Formula & Symmetry & Functional & Result \\
\hline
Ga2InY5 & I4/mcm & r2SCAN & electrons per atom (filled shells, Ga 4s) 1.1; band centre from the Fermi level (filled shells, Ga 4s) -6.31 eV; electrons per atom (filled shells, Ga 4p) 2.6; band centre from the Fermi level (filled shells, Ga 4p) -1.69 eV \\
NaBa2CeF8 & I-4m2 & r²SCAN+U & electrons per atom (filled shells, Ba 5p) 5.9; band centre from the valence band top (filled shells, Ba 5p) -12.38 eV; electrons per atom (filled shells, Ce 5d) 0.9; band centre from the valence band top (filled shells, Ce 5d) -5.90 eV; electrons per atom (filled shells, Ce 4f) 1.2; band centre from the valence band top (filled shells, Ce 4f) -0.37 eV \\
VNa2OF4 & C2/c & r²SCAN+U & elastic constant (C11) 90.4 GPa; elastic constant (C12) 20.2 GPa; elastic constant (C13) 39.7 GPa; elastic constant (C22) 66.1 GPa; elastic constant (C23) 26.6 GPa; elastic constant (C33) 91.0 GPa \\
SnNi2Zr2 & P4_2/mnm & r2SCAN & interband ε2 (0.5 eV) 46; interband ε2 (0.75 eV) 48; interband ε2 (1 eV) 40; interband ε2 (1.25 eV) 34; interband ε2 (1.5 eV) 28; interband ε2 (2 eV) 25 \\
Cs2Pu3O14Se2 & P-1 & r²SCAN+U & formation energy -2.19 eV per atom \\
InAc2TlO6 & P2_1/c & r2SCAN & mean Bader basin volume (Tl) 15.1 Å³; mean Bader basin volume (In) 11.4 Å³; mean Bader basin volume (Ac) 21.4 Å³; mean Bader basin volume (O) 14.0 Å³ \\
K2ZrSi2O7 & P21/c & r²SCAN shifted to the HSE06 gap & onset of direct absorption at 1 per μm 6.73 eV; theoretical onset above band gap 0.27 eV; onset of direct absorption at 10 per μm 6.95 eV; direct absorption at 589 nm 0.00 per μm; efficiency of an ideal solar cell 0.5 μm thick by direct absorption 0.0 % \\
In2ScBiS6 & P2_1/m & r²SCAN+rVV10 & energy above hull 76 meV/atom; cohesive energy 4.03 eV/atom; density 4.54 g/cm³; formation energy with spin-orbit coupling -0.951 eV/atom \\
Ag2RhSr6 & P2_1/c & r2SCAN & mean Bader charge (Sr) 1.04 e; mean Bader charge (Rh) -2.38 e; mean Bader charge (Ag) -1.92 e \\
ZnRuHf6 & I4/mmm & r2SCAN & volume 19.7 Å³ per atom \\
Ni3Ir & C2/m & r2SCAN & elastic constant (C44) 157 GPa; elastic constant (C55) 110 GPa; elastic constant (C66) 96.6 GPa; elastic constant (C15) 12.6 GPa; elastic constant (C25) 19.5 GPa; elastic constant (C35) -53.4 GPa \\
Rh9Y3Si2Sb3 & P-62m & r2SCAN & plasma frequency 3.61 eV; rms Fermi velocity 4.61 ×10⁵ m/s; resistivity times mean free path 20.3 ×10⁻¹⁶ Ω m²; lowest plasma frequency 1.73 eV; highest plasma frequency 5.75 eV; resistivity times mean free path along best axis 8.61 ×10⁻¹⁶ Ω m² \\
Pt5Ni2Co2 & C2/m & r2SCAN & formation energy -0.10 eV per atom \\
DyBi2O4Br & P4/mmm & r2SCAN & mean Bader charge (Dy) 2.25 e; mean Bader charge (Bi) 1.87 e; mean Bader charge (O) -1.31 e; mean Bader charge (Br) -0.72 e \\
Au4KRbAs2 & I-4 & r²SCAN+rVV10 & energy above hull 108 meV/atom; cohesive energy 3.16 eV/atom; density 6.96 g/cm³; formation energy with spin-orbit coupling -0.257 eV/atom \\
SnIn3I5 & P2_1/c & r²SCAN+rVV10 & electrons per atom (filled shells, I 5p) 5.2; band centre from the valence band top (filled shells, I 5p) -2.16 eV \\